DFT results

(105)-oriented Y5As4Te surface (Immm) / r²SCAN+rVV10 / work function 3.40 eV
Zr6ON6 (R3m) / DFT (r2SCAN) / formation energy -2.04 eV per atom